rev-vdW-DF2 predicts that an ordered monolayer of the amine C18H39N (R-NH2 → RNH2*, R = octadecyl) on bare tetragonal W2N(001), of the β-Mo2N type (5.46 molecules per nm², 1 per cell) (remark: this kind of calculation missed its lab check) has a monolayer thickness (from the uncoated surface's top atom to the molecules', not counting H) of 23.2 Å. PBEsol on HSE06 geometries predicts that the ($\mathrm{N_{O}}$–$\mathrm{N_{O}}$) defect complex in ordered Hf$_{0.5}$Zr$_{0.5}$O$_2$ (space group Pc) (polar orthorhombic phase, Hf and Zr in alternate (001) planes, charge +3, spin 1/2, on the O site with 2 Hf and 1 Zr at a mean 2.11 Å and the O site with 2 Hf and 2 Zr at a mean 2.19 Å, about C1 symmetry, nucleus: N with 1 N at 1.17 Å, 2 Hf at 2.26 to 2.70 Å and 1 Zr at 2.42 Å, part of the defect and with the most spin) has an isotropic ¹⁴N hyperfine coupling a of 3.33 MHz, an axial ¹⁴N hyperfine coupling b (A∥ = a + 2b) of 21.4 MHz, a quadrupole coupling eQVzz/h of ¹⁴N of 3.22 MHz and a net spin on the atom (in its Voronoi cell) of 0.407 electrons.